DFT results

formula; space group; system; method; remark; result
Ruddlesden-Popper Ba2SnO4; I4/mmm; wavelength: 248, thickness: 2000, diameter: 50, bias: 3, gap: HSE06, bands: semilocal, shift: 0.19; a photodiode's simulation (drift-diffusion from r2SCAN and HSE06, with an input set by hand); with an input set by hand; "photodiode bandwidth 0.74 GHz; quantum efficiency at 248 nm 83 %; bandwidth-efficiency product 0.61 GHz; saturation current density 356.0 A/cm²"
MgZn2N2; P-3m1; wavelength: 470, thickness: 500, diameter: 20, bias: 1.2, gap: HSE06, bands: semilocal; a photodiode's simulation (drift-diffusion, with HSE06's gap and AMSET on r2SCAN's bands); -; "photodiode bandwidth 16.13 GHz; quantum efficiency at 470 nm 99 %; bandwidth-efficiency product 16.00 GHz; saturation current density 9254.9 A/cm²"
NaCl-type BaO; -; wavelength: 248, thickness: 2000, diameter: 80, bias: 5, gap: HSE06, bands: semilocal, permittivity: 34; a photodiode's simulation (drift-diffusion from r2SCAN and HSE06, with an input set by hand); with an input set by hand; "photodiode bandwidth 2.01 GHz; quantum efficiency at 248 nm 100 %; bandwidth-efficiency product 2.01 GHz; saturation current density 429.5 A/cm²"
barium magnesium bismuth antimonide (Ba₃Mg₆Bi₅Sb); No. 164; wavelength: 980, thickness: 1000, diameter: 20, bias: 1, gap: HSE06, bands: hse06; a photodiode's simulation (drift-diffusion, with HSE06's gap and carriers and r2SCAN's spectrum); -; "photodiode bandwidth 7.51 GHz; quantum efficiency at 980 nm 96 %; bandwidth-efficiency product 7.18 GHz; saturation current density 717.1 A/cm²"
Lu4Ga2O9; P21/c; wavelength: 213, thickness: 1200, diameter: 40, bias: 3, gap: HSE06, bands: semilocal; a photodiode's simulation (drift-diffusion, with HSE06's gap and AMSET on r2SCAN's bands); -; "photodiode bandwidth 8.32 GHz; quantum efficiency at 213 nm 100 %; bandwidth-efficiency product 8.32 GHz; saturation current density 1608.4 A/cm²"
ordered Ba₀.₇₅Sr₀.₂₅O; No. 139; wavelength: 248, thickness: 2000, diameter: 80, bias: 5, gap: HSE06, bands: semilocal; a photodiode's simulation (drift-diffusion, with HSE06's gap and AMSET on r2SCAN's bands); -; "photodiode bandwidth 1.29 GHz; quantum efficiency at 248 nm 100 %; bandwidth-efficiency product 1.29 GHz; saturation current density 618.3 A/cm²"
Sr₂LaAlGe₂O₉; No. 63; -; a photodiode's simulation (drift-diffusion, with HSE06's gap and AMSET on r2SCAN's bands); for evenly absorbed light, since the calculation absorbs none; "photodiode bandwidth 0.32 GHz; saturation current density 68.7 A/cm²"
cesium gallium antimonide (Cs₂GaSb₂); No. 62; -; a photodiode's simulation (drift-diffusion, with HSE06's gap and AMSET on r2SCAN's bands); -; "photodiode bandwidth 0.81 GHz; bandwidth-efficiency product 0.81 GHz; saturation current density 39.5 A/cm²; quantum efficiency at 670 nm 100 %"
CdZn₂Ge₃As₂P₄; No. 43; -; a photodiode's simulation (drift-diffusion, with HSE06's gap and AMSET on r2SCAN's bands); -; "photodiode bandwidth 29.25 GHz; bandwidth-efficiency product 28.99 GHz; saturation current density 4164.7 A/cm²; quantum efficiency at 670 nm 99 %"
YCdSnSbO₇; No. 74; wavelength: 248, thickness: 2000, diameter: 50, bias: 3, gap: HSE06, bands: semilocal; a photodiode's simulation (drift-diffusion, with HSE06's gap and AMSET on r2SCAN's bands); -; "photodiode bandwidth 4.88 GHz; quantum efficiency at 248 nm 100 %; bandwidth-efficiency product 4.88 GHz; saturation current density 504.5 A/cm²"
HgGe₂O₅; No. 55; wavelength: 355, thickness: 2000, diameter: 80, bias: 5, gap: HSE06, bands: semilocal, hole mobility: 12.3; a photodiode's simulation (drift-diffusion from r2SCAN and HSE06, with an input set by hand); with an input set by hand; "photodiode bandwidth 6.17 GHz; quantum efficiency at 355 nm 100 %; bandwidth-efficiency product 6.15 GHz; saturation current density 736.4 A/cm²"
strontium tin sulfide (SrSnS₂); No. 6; wavelength: 580, thickness: 500, diameter: 5, bias: 0, gap: HSE06, bands: semilocal; a photodiode's simulation (drift-diffusion, with HSE06's gap and AMSET on r2SCAN's bands); -; "photodiode bandwidth 14.45 GHz; quantum efficiency at 580 nm 100 %; bandwidth-efficiency product 14.42 GHz; saturation current density 1765.5 A/cm²"
Ca4MgAl10C10; R3m; -; a photodiode's simulation (drift-diffusion, with HSE06's gap and AMSET on r2SCAN's bands); -; "photodiode bandwidth 20.08 GHz; bandwidth-efficiency product 20.06 GHz; saturation current density 3195.1 A/cm²; quantum efficiency at 405 nm 100 %"
rock-salt BaSe; No. 225; wavelength: 355, thickness: 2000, diameter: 80, bias: 5, gap: HSE06, bands: semilocal, electron mobility: 42, hole mobility: 22, shift: 0.59; a photodiode's simulation (drift-diffusion from r2SCAN+rVV10 and HSE06, with an input set by hand); with an input set by hand; "photodiode bandwidth 3.19 GHz; quantum efficiency at 355 nm 99 %; bandwidth-efficiency product 3.16 GHz; saturation current density 388.2 A/cm²"
CuBS2; I-42d; wavelength: 355, thickness: 2000, diameter: 80, bias: 5, gap: HSE06, bands: semilocal, shift: 0.39; a photodiode's simulation (drift-diffusion from r2SCAN and HSE06, with an input set by hand); with an input set by hand; "photodiode bandwidth 10.17 GHz; quantum efficiency at 355 nm 6 %; bandwidth-efficiency product 0.57 GHz; saturation current density 1176.8 A/cm²"
CdCN₂; No. 166; -; a photodiode's simulation (drift-diffusion, with HSE06's gap and AMSET on r2SCAN's bands); -; "photodiode bandwidth 1.32 GHz; bandwidth-efficiency product 1.31 GHz; saturation current density 157.2 A/cm²; quantum efficiency at 248 nm 99 %"
thorium tin oxide (Th₃SnO₈); No. 29; wavelength: 248, thickness: 2000, diameter: 80, bias: 5, gap: HSE06, bands: semilocal; a photodiode's simulation (drift-diffusion, with HSE06's gap and AMSET on r2SCAN's bands); -; "photodiode bandwidth 3.58 GHz; quantum efficiency at 248 nm 100 %; bandwidth-efficiency product 3.58 GHz; saturation current density 606.7 A/cm²"
thallium bismuth sulfide (TlBiS₂); No. 166; wavelength: 850, thickness: 1500, diameter: 20, bias: 2, gap: HSE06, bands: hse06; a photodiode's simulation (drift-diffusion, with HSE06's gap and carriers and r2SCAN+rVV10's spectrum); -; "photodiode bandwidth 8.66 GHz; quantum efficiency at 850 nm 100 %; bandwidth-efficiency product 8.66 GHz; saturation current density 2061.8 A/cm²"
RuTeSe; No. 31; wavelength: 670, thickness: 2500, diameter: 30, bias: 5, gap: HSE06, bands: semilocal; a photodiode's simulation (drift-diffusion, with HSE06's gap and AMSET on r2SCAN's bands); -; "photodiode bandwidth 4.98 GHz; quantum efficiency at 670 nm 100 %; bandwidth-efficiency product 4.97 GHz; saturation current density 774.2 A/cm²"
SiSe₂; No. 72; wavelength: 248, thickness: 2000, diameter: 50, bias: 3, gap: HSE06, bands: semilocal; a photodiode's simulation (drift-diffusion, with HSE06's gap and AMSET on r2SCAN's bands); -; "photodiode bandwidth 3.10 GHz; quantum efficiency at 248 nm 100 %; bandwidth-efficiency product 3.10 GHz; saturation current density 121.8 A/cm²"
B-type Y₂O₃; -; wavelength: 193, thickness: 2000, diameter: 50, bias: 3, gap: HSE06, bands: semilocal; a photodiode's simulation (drift-diffusion, with HSE06's gap and AMSET on r2SCAN's bands); -; "photodiode bandwidth 1.12 GHz; quantum efficiency at 193 nm 100 %; bandwidth-efficiency product 1.12 GHz; saturation current density 200.8 A/cm²"
Cd₂Ge₂AsP₃; No. 5; wavelength: 670, thickness: 2000, diameter: 20, bias: 3, gap: HSE06, bands: semilocal, shift: 0.24; a photodiode's simulation (drift-diffusion from r2SCAN and HSE06, with an input set by hand); with an input set by hand; "photodiode bandwidth 32.65 GHz; quantum efficiency at 670 nm 95 %; bandwidth-efficiency product 31.05 GHz; saturation current density 5847.0 A/cm²"
ordered Hg₀.₁₂₅Zn₀.₈₇₅Te; No. 216; wavelength: 670, thickness: 2500, diameter: 30, bias: 5, gap: HSE06, bands: semilocal; a photodiode's simulation (drift-diffusion, with HSE06's gap and AMSET on r2SCAN's bands); -; "photodiode bandwidth 15.22 GHz; quantum efficiency at 670 nm 100 %; bandwidth-efficiency product 15.22 GHz; saturation current density 1466.0 A/cm²"
orthorhombic LaGaO₃; No. 62; wavelength: 193, thickness: 2000, diameter: 50, bias: 3, gap: HSE06, bands: semilocal; a photodiode's simulation (drift-diffusion, with HSE06's gap and AMSET on r2SCAN's bands); -; "photodiode bandwidth 4.82 GHz; quantum efficiency at 193 nm 100 %; bandwidth-efficiency product 4.82 GHz; saturation current density 893.9 A/cm²"
magnesium zinc tin antimonide (Mg₅ZnSn₆Sb₁₂); No. 82; wavelength: 850, thickness: 1000, diameter: 20, bias: 1, gap: HSE06, bands: hse06; a photodiode's simulation (drift-diffusion, with HSE06's gap and carriers and r2SCAN's spectrum); -; "photodiode bandwidth 49.58 GHz; quantum efficiency at 850 nm 100 %; bandwidth-efficiency product 49.58 GHz; saturation current density 3564.1 A/cm²"
calcium gallium oxide (Ca₂Ga₂O₅); No. 62; wavelength: 248, thickness: 2000, diameter: 80, bias: 5, gap: HSE06, bands: semilocal; a photodiode's simulation (drift-diffusion, with HSE06's gap and AMSET on r2SCAN's bands); -; "photodiode bandwidth 6.20 GHz; quantum efficiency at 248 nm 100 %; bandwidth-efficiency product 6.20 GHz; saturation current density 711.4 A/cm²"
Y2TeO6; P321; wavelength: 193, thickness: 1000, diameter: 30, bias: 2, gap: HSE06, bands: semilocal; a photodiode's simulation (drift-diffusion, with HSE06's gap and AMSET on r2SCAN's bands); -; "photodiode bandwidth 5.22 GHz; quantum efficiency at 193 nm 100 %; bandwidth-efficiency product 5.22 GHz; saturation current density 909.3 A/cm²"
magnesium gallium selenide (MgGa₂Se₄); No. 166; wavelength: 850, thickness: 1000, diameter: 20, bias: 1, gap: HSE06, bands: hse06; a photodiode's simulation (drift-diffusion, with HSE06's gap and carriers and r2SCAN+rVV10's spectrum); -; "photodiode bandwidth 2.73 GHz; quantum efficiency at 850 nm 40 %; bandwidth-efficiency product 1.10 GHz; saturation current density 307.3 A/cm²"
BaSn2O5; Pbam; wavelength: 266, thickness: 1000, diameter: 30, bias: 2, gap: HSE06, bands: semilocal, hole mobility: 0.75; a photodiode's simulation (drift-diffusion from r2SCAN and HSE06, with an input set by hand); with an input set by hand; "photodiode bandwidth 16.34 GHz; quantum efficiency at 266 nm 100 %; bandwidth-efficiency product 16.33 GHz; saturation current density 922.1 A/cm²"
HgGaAlGeAs₄; No. 82; wavelength: 940, thickness: 600, diameter: 5, bias: 1.2, gap: HSE06, bands: hse06; a photodiode's simulation (drift-diffusion, with HSE06's gap and carriers and r2SCAN's spectrum); -; "photodiode bandwidth 70.09 GHz; quantum efficiency at 940 nm 83 %; bandwidth-efficiency product 58.50 GHz; saturation current density 26119.1 A/cm²"
potassium zinc aluminum arsenide (KZnAlAs₂); No. 156; wavelength: 630, thickness: 600, diameter: 10, bias: 0.5, gap: HSE06, bands: semilocal; a photodiode's simulation (drift-diffusion, with HSE06's gap and AMSET on r2SCAN's bands); -; "photodiode bandwidth 21.57 GHz; quantum efficiency at 630 nm 64 %; bandwidth-efficiency product 13.70 GHz; saturation current density 3969.4 A/cm²"
aluminum oxide (Al₃₂O₄₇); No. 3; wavelength: 193, thickness: 2000, diameter: 50, bias: 3, gap: HSE06, bands: semilocal; a photodiode's simulation (drift-diffusion, with HSE06's gap and AMSET on r2SCAN's bands); -; "photodiode bandwidth 3.54 GHz; quantum efficiency at 193 nm 100 %; bandwidth-efficiency product 3.54 GHz; saturation current density 256.5 A/cm²"